Computed values

DFT-LDA predicts that BiFeO3 (R3c) has an enthalpy of formation of -1.43 eV/atom. HSE06+D3 gives hexagonal ZrCl₂ (No. 187) an enthalpy of formation of -1.91 eV/atom. Experimentally, ZrCl2 (phase not stated) has a formation enthalpy of -124 kcal/mol.